tetragonal GaZnRbSb2O8 in P42/m, No. 84, face: (1 2 2) by r²SCAN => {122} Wulff area fraction 14 %